Computed values

Q: What does r2SCAN give for Ti₂Bi in Cmcm?
A: The number of electrons in occupied 3d states per Ti atom is 3.0, the band center ε_3d − EF of occupied Ti states is -1.43 eV, the number of electrons in occupied 6s states per Bi atom is 1.6, the band center ε_6s − EF of occupied Bi states is -11.97 eV, the number of electrons in occupied 6p states per Bi atom is 3.7 and the band center ε_6p − EF of occupied Bi states is -3.82 eV.

Q: What does r2SCAN+rVV10 give for CsRbCdI4 in P21/m?
A: The number of electrons in occupied 5p states per Cs atom is 6.0, the band center ε_5p − E_VBM of occupied Cs states is -7.43 eV, the number of electrons in occupied 4p states per Rb atom is 6.0, the band center ε_4p − E_VBM of occupied Rb states is -9.98 eV, the number of electrons in occupied 4d states per Cd atom is 10 and the band center ε_4d − E_VBM of occupied Cd states is -7.69 eV.

Q: What does r2SCAN give for Co₃S₈ in R3̄?
A: The number of electrons in occupied 3d states per Co atom is 7.7, the band center ε_3d − EF of occupied Co states is -2.47 eV, the number of electrons in occupied 3p states per S atom is 4.3 and the band center ε_3p − EF of occupied S states is -4.81 eV.

Q: What does r2SCAN give for MgCuAg in P4/nmm?
A: The number of electrons in occupied 3d states per Cu atom is 9.8, the band center ε_3d − EF of occupied Cu states is -3.05 eV, the number of electrons in occupied 4d states per Ag atom is 9.9 and the band center ε_4d − EF of occupied Ag states is -5.09 eV.

Task: estimate the r2SCAN result for La₄RuAg₃ in P4/mmm.
Answer: number of electrons in occupied 4d states per Ag atom 9.7 and band center ε_4d − EF of occupied Ag states -5.09 eV

Task: estimate the r2SCAN+rVV10 result for C₁₄H₁₆F₂O₂ in P1̄.
Answer: number of electrons in occupied 2p states per F atom 5.3 and band center ε_2p − E_VBM of occupied F states -5.20 eV

Q: What does r2SCAN give for Pt5GaBi in P4/mmm?
A: The number of electrons in occupied 5d states per Pt atom is 9.0, the band center ε_5d − EF of occupied Pt states is -3.43 eV, the number of electrons in occupied 4s states per Ga atom is 1.2, the band center ε_4s − EF of occupied Ga states is -7.66 eV, the number of electrons in occupied 4p states per Ga atom is 2.2 and the band center ε_4p − EF of occupied Ga states is -5.15 eV.

Q: What does r2SCAN+rVV10 give for Rb₄NaTl₃Br₈ in R3̄m?
A: The number of electrons in occupied 4p states per Rb atom is 6.0, the band center ε_4p − E_VBM of occupied Rb states is -9.54 eV, the number of electrons in occupied 6s states per Tl atom is 2.0, the band center ε_6s − E_VBM of occupied Tl states is -3.22 eV, the number of electrons in occupied 6p states per Tl atom is 0.8 and the number of electrons in occupied 4p states per Br atom is 5.6.

Q: What does r2SCAN+rVV10 give for C12H15ClN2O2S in P-1?
A: The number of electrons in occupied 2p states per N atom is 3.7, the band center ε_2p − E_VBM of occupied N states is -5.25 eV, the number of electrons in occupied 3p states per S atom is 3.9, the band center ε_3p − E_VBM of occupied S states is -2.63 eV, the number of electrons in occupied 3p states per Cl atom is 5.1 and the band center ε_3p − E_VBM of occupied Cl states is -2.93 eV.

Task: estimate the r2SCAN+rVV10 result for Sr5Bi3N in I4/mcm.
Answer: number of electrons in occupied 6s states per Bi atom 1.8, band center ε_6s − E_VBM of occupied Bi states -9.83 eV, number of electrons in occupied 6p states per Bi atom 4.5, band center ε_6p − E_VBM of occupied Bi states -1.24 eV, number of electrons in occupied 2p states per N atom 4.8 and band center ε_2p − E_VBM of occupied N states -0.49 eV

Q: What does r2SCAN give for La₃Pt₃Ge in C2/m?
A: The number of electrons in occupied 5d states per La atom is 2.1, the band center ε_5d − EF of occupied La states is -2.59 eV, the number of electrons in occupied 4f states per La atom is 0.2, the band center ε_4f − EF of occupied La states is -2.24 eV, the number of electrons in occupied 5d states per Pt atom is 8.9 and the band center ε_5d − EF of occupied Pt states is -3.39 eV.

Q: What does r2SCAN give for MnRu₅Ga₄ in P4/mmm?
A: The number of electrons in occupied 3d states per Mn atom is 5.5, the band center ε_3d − EF of occupied Mn states is -2.91 eV, the number of electrons in occupied 4d states per Ru atom is 7.5, the band center ε_4d − EF of occupied Ru states is -2.30 eV, the number of electrons in occupied 4s states per Ga atom is 1.0 and the band center ε_4s − EF of occupied Ga states is -7.52 eV.

Q: What does r2SCAN+rVV10 give for In₅GaBr₆ in C2/m?
A: The number of electrons in occupied 5s states per In atom is 1.8, the band center ε_5s − E_VBM of occupied In states is -3.38 eV, the number of electrons in occupied 5p states per In atom is 1.0, the number of electrons in occupied 4s states per Ga atom is 1.9, the band center ε_4s − E_VBM of occupied Ga states is -3.74 eV and the number of electrons in occupied 4p states per Ga atom is 0.9.

Task: estimate the r2SCAN result for SmPd2Ge2 in I4/mmm.
Answer: number of electrons in occupied 4p states per Ge atom 2.9 and band center ε_4p − EF of occupied Ge states -3.39 eV

Q: What does r2SCAN give for MgRhCuAu in Pmmm?
A: The number of electrons in occupied 4d states per Rh atom is 8.8, the band center ε_4d − EF of occupied Rh states is -1.76 eV, the number of electrons in occupied 3d states per Cu atom is 9.8, the band center ε_3d − EF of occupied Cu states is -2.33 eV, the number of electrons in occupied 5d states per Au atom is 9.7 and the band center ε_5d − EF of occupied Au states is -4.91 eV.

Q: What does r2SCAN+rVV10 give for Pb₂SnAt₆ in C2/m?
A: The number of electrons in occupied 5p states per Sn atom is 1.8, the band center ε_5p − E_VBM of occupied Sn states is -3.01 eV, the number of electrons in occupied 6p states per At atom is 5.2 and the band center ε_6p − E_VBM of occupied At states is -1.95 eV.

Q: What does r2SCAN+rVV10 give for LiSrAlSb₂ in P3m1?
A: The number of electrons in occupied 3p states per Al atom is 1.9, the number of electrons in occupied 5s states per Sb atom is 1.6, the band center ε_5s − E_VBM of occupied Sb states is -9.30 eV, the number of electrons in occupied 5p states per Sb atom is 4.3 and the band center ε_5p − E_VBM of occupied Sb states is -2.24 eV.

Q: What does r2SCAN give for Cr₂Pd₃Pt₃ in Pmmm?
A: The number of electrons in occupied 3d states per Cr atom is 4.8, the band center ε_3d − EF of occupied Cr states is -2.06 eV, the number of electrons in occupied 4d states per Pd atom is 9.3, the band center ε_4d − EF of occupied Pd states is -3.05 eV, the number of electrons in occupied 5d states per Pt atom is 9.0 and the band center ε_5d − EF of occupied Pt states is -3.35 eV.

Task: estimate the r2SCAN result for Ca2TiNbN4 in P2/m.
Answer: number of electrons in occupied 3d states per Ti atom 2.2, band center ε_3d − EF of occupied Ti states -4.05 eV, number of electrons in occupied 4d states per Nb atom 3.0, band center ε_4d − EF of occupied Nb states -4.70 eV, number of electrons in occupied 2p states per N atom 4.4 and band center ε_2p − EF of occupied N states -4.05 eV

Q: What does r2SCAN give for Y2Pd4Ga3 in Cmce?
A: The number of electrons in occupied 4d states per Y atom is 1.9, the band center ε_4d − EF of occupied Y states is -2.69 eV, the number of electrons in occupied 4d states per Pd atom is 9.3, the band center ε_4d − EF of occupied Pd states is -3.60 eV, the number of electrons in occupied 4s states per Ga atom is 1.1 and the band center ε_4s − EF of occupied Ga states is -6.98 eV.

Q: What does r2SCAN give for Au3AlSn in C2/m?
A: The number of electrons in occupied 5d states per Au atom is 9.6, the band center ε_5d − EF of occupied Au states is -4.97 eV, the number of electrons in occupied 3p states per Al atom is 2.3, the band center ε_3p − EF of occupied Al states is -3.95 eV, the number of electrons in occupied 5s states per Sn atom is 1.7 and the band center ε_5s − EF of occupied Sn states is -7.11 eV.

Task: estimate the r2SCAN result for Y₂CoIr in Fm3̄m.
Answer: number of electrons in occupied 4d states per Y atom 2.2, band center ε_4d − EF of occupied Y states -2.30 eV, number of electrons in occupied 3d states per Co atom 7.8, band center ε_3d − EF of occupied Co states -1.77 eV, number of electrons in occupied 5d states per Ir atom 8.1 and band center ε_5d − EF of occupied Ir states -2.57 eV

Task: estimate the r2SCAN result for Lu4Ni13C4 in Cmmm.
Answer: number of electrons in occupied 2p states per C atom 3.5 and band center ε_2p − EF of occupied C states -5.75 eV

Q: What does r2SCAN give for CaScMg4 in C2/m?
A: The number of electrons in occupied 3d states per Sc atom is 2.1 and the band center ε_3d − EF of occupied Sc states is -0.89 eV.